Calculated properties

| Formula | Space group | Case | Theory | Remark | Result |
|---|---|---|---|---|---|
| C54-type TiSi$_2$(001), clean and reconstructed, after O adsorption at 11.5 nm⁻² | - | 1.57 nm^2 surface supercell | r2SCAN+rVV10 | a rebuilt layer, which a real surface needn't reach; from a provisional projection; r2SCAN+rVV10's magnetism here may be an artefact | mean O-Ti ICOHP (added O bonded to 1 Si and 2 Ti, with at least one of those over 0.6 Å above it) -3.18 eV; mean O-Ti bond order ICOBI (added O bonded to 1 Si and 2 Ti, with at least one of those over 0.6 Å above it) 0.44; mean O-Si ICOHP (added O bonded to 1 Si and 2 Ti, with at least one of those over 0.6 Å above it) -8.66 eV; mean O-Si bond order ICOBI (added O bonded to 1 Si and 2 Ti, with at least one of those over 0.6 Å above it) 0.74 |
| monoclinic hafnium oxide | P2$_1$/c, monoclinic | In–Zr complex (In$_\text{Hf}$–Zr$_\text{Hf}$), charge state 0, total spin 1/2, approximate point group C1 | HSE06 hybrid DFT | - | total spin population on the Hf atoms -0.03 electrons; total spin population on the In atoms 0.00 electrons; total spin population on the O atoms 1.03 electrons; total spin population on the Zr atoms 0.00 electrons |
| gas-phase ligand exchange between GeCl$_4$ and BBr$_3$ to form GeBrCl$_3$ and BBr$_2$Cl | - | - | transition-state theory with Eckart tunneling on r2SCAN-D4//ωB97X-D3(BJ) | not checked against measurements | log10 rate constant (cm3 molecule-1 s-1, 100 °C, high-P limit) -29.4; log10 rate constant (cm3 molecule-1 s-1, 200 °C, high-P limit) -26.3; log10 rate constant (cm3 molecule-1 s-1, 300 °C, high-P limit) -24.3; log10 rate constant (cm3 molecule-1 s-1, 400 °C, high-P limit) -22.9 |
| tetragonal rutile tin dioxide | - | In–In complex (In$_\text{Sn}$–In$_\text{Sn}$), lowest formation energy configuration for each q | HSE06 hybrid DFT | the pair may not be bound; not checked against measurements | (-/2-) CTL above the VBM 1.15 eV; rate of change with pressure of E$_T$ − E$_V$ for the (-1/-2) level 2 meV/GPa; pressure derivative of the (-1/-2) level depth below the conduction-band minimum 53 meV/GPa |
| the reaction CH3OH* → CH2OH* + H* on Rh(111) precovered with 11.9 F per nm² | - | 1.01 nm² cell | rev-vdW-DF2 | this method missed its lab check on clean surfaces' barriers; the barrier may be too high, as the path starts above the reactants' lowest state; any barrier to entering the layer is left out; only an estimate, as no saddle converged | E$_{TS}$ relative to the gas-phase reactant 0.09 eV |
| MoI$_4$ + SiCl$_4$ → MoClI$_3$ + SiCl$_3$I TS (ligand exchange, gas phase) | - | reaction path with spin multiplicity 3 | ωB97X-D3(BJ) | - | bond-forming Si···I distance 2.66 Å; Mayer bond order of the forming Si-I bond 0.71 |
| solid Ti(C13H21)(C7H7) (C13H21 has SMILES CC(C)(C)c1cc[c-](C(C)(C)C)c1, C7H7 has SMILES C1=CC=C[CH-]C=C1) | - | hypothetical molecular crystal built by substitution into the Zr analogue's structure, P21/c, 4 f.u. per primitive cell | r2SCAN+rVV10//rev-vdW-DF2 | the same calculation in rev-vdW-DF2 missed its lab check on differences between like compounds | electronic energy change on sublimation (no vibrational terms) 127.0 kJ/mol; sublimation enthalpy at 298 K from the static energy with a −2RT correction 122.0 kJ/mol |
| (101)-oriented alpha-cristobalite SiO$_2$ with 4.9 Q3 Si-OH surface sites per nm² | - | band of the bend of OH bonded to Si (mixed with the Si-O stretch of OH bonded to Si; one mode per cell) at the reacting site before the step O-HfCl3* + H2Se → O-HfCl2(SeH)* + HCl (earlier: HfCl4 binds at O-H and loses Cl as HCl), supercell cross-section 1.6 nm² | HSE06-D3(BJ) | such values missed their lab check in r2SCAN+rVV10 | harmonic vibrational frequency 918 cm^-1 |
| bare wurtzite ZnO(10-10) | - | ordered monolayer of the sulfonic acid C6H6O3S (R-SO3H → RSO3* + H*, R = phenyl, H* on a surface anion), 3.98 molecules per nm², 2 per cell | r2SCAN+rVV10 on rev-vdW-DF2 geometries | this kind of calculation missed its lab check; such changes were mostly too negative | WF shift vs. uncoated substrate (flat-band vacuum-level step) -0.72 eV |
| reaction HCl* → Cl* + H* on Si-terminated IrSi(011) (axes b < a < c) precovered with 5.1 OH per nm² | - | cell cross-section 1.57 nm^2 | optB88-vdW//rev-vdW-DF2 | the same calculation in rev-vdW-DF2 missed its lab check on clean surfaces' barriers | E$_{TS}$ − E$_{IS}$, with the adsorbed reactant as initial state 0.15 eV; reverse barrier height, E$_b$,rev, from products at infinite separation on the surface 0.78 eV; ΔΔE_TS (covered − clean, each vs. gas phase) -0.08 eV |
| vanadium nitride | P$\bar{6}$m2, hexagonal | Zn diffusion by exchange with a vacancy, at a N lattice site with a paired N vacancy, rich limits bounded by the pure elements or by spontaneously forming vacancies, no competing compounds included | PBEsol on r2SCAN geometries | the same calculation in r2SCAN missed its lab check; an upper bound; a structure wasn't relaxed in its final electronic state; diffusion in real samples may be far faster | E$_a$ for diffusion, equilibrium c$_v$, V-rich 3.52 eV; E$_a$ for diffusion, equilibrium c$_v$, N-rich 6.27 eV |
| ordered Ga$_{0.5}$Al$_{0.5}$Sb | P$\bar{4}$m2, tetragonal | K dopant on a Ga site, alloy with ordered site occupancies | DD-RSH-CAM | a charge may not be stable | no-phonon line energy for electron trapping by the defect in charge state -1 0.60 eV; Franck–Condon relaxation energy on electron trapping by the -1 charge state 0.28 eV; ⟨ħω⟩ (e⁻ capture, initial q = -1) 11 meV; S (Huang–Rhys, lower bound) for e⁻ capture at q = -1 26.1; classical CC-diagram barrier to nonradiative electron trapping by a defect of charge -1 0.09 eV; emission peak energy for radiative electron capture in charge state -1 0.32 eV |
| transition state of the gas-phase protolysis Co(EtCp)2 + HI → Co(EtCp)I + EtCpH | - | doublet path, step 2 of 2; EtCpH: 1-ethylcyclopentadiene | ωB97X-D3(BJ) | - | hydrogen–carbon distance for the bond that the reaction forms 1.10 Å; MBO of the H–C bond that forms in the reaction 0.86 |
| gas-phase ligand exchange between SiBr$_4$ and SiH$_2$Cl$_2$ to form SiHBr$_3$ and SiHBrCl$_2$ | - | - | transition-state theory with Eckart tunneling on ωB97M-V//ωB97X-D3(BJ) | not checked against measurements | common logarithm of the limiting high-pressure reaction probability per collision at 100 °C -30.9; common logarithm of the limiting high-pressure reaction probability per collision at 200 °C -25.6; common logarithm of the limiting high-pressure reaction probability per collision at 300 °C -22.1; common logarithm of the limiting high-pressure reaction probability per collision at 400 °C -19.6 |
| amorphous multicomponent oxide with In, Ga and Zn cations in a mole ratio of 3:2:1 | - | In atom (bonded to 6 O; 3.84 Å from the defect) at an O vacancy holding one H (charge +1; as H on metal; the missing O was bonded to 1 In and 2 Ga; nearest metals Ga at 1.7 Å, Ga at 2.1 Å, In at 2.5 Å, Ga at 3.0 Å and Zn at 3.6 Å) | HSE06 on r2SCAN geometries | such values missed their lab check, which had only other elements; a learned potential made the glass | ¹¹⁵In C_Q 132 MHz |
| wurtzite AlN with Mg on 16.7% of the cation sites and Ti on 16.7% of the cation sites | - | (0001) film at -3% biaxial strain, one quasi-random Al32Mg8Ti8N48 cell, lowest unconstrained path found for polarization reversal in 48 formula units | DFT-LDA | not checked against measurements | transition-state energy for polarization switching, relative to the initial polar state 83.0 meV per formula unit |